Task: estimate the r2SCAN (on a learned potential's structure, mesh ang: 32, spin orbit: True) result for the Cl-doped Ir Σ7(123) grain boundary (small-volume substitutional site).
Answer: segregation energy per defect -1.73 eV and boundary energy 0.5 J/m²

Task: estimate the HSE06 result for the As jump along the O-Si⁴⁺-O unit at site 20, with Si-O-Si bond angles of 138° and 147°, in model B of the SiO₂/Si(111) interface.
Answer: formation energy relative to the atom in crystalline Si 3.05 eV